Simulation summary

Formula	Symmetry	Case	Theory	Result
SbBO3	P-1	-	LDA	CBM effective mass 1.42 m_e
Pb3SnSe4	P4/mmm	(110) surface, 12.1 Å film	HISS	E_vac − E_CBM 3.22 eV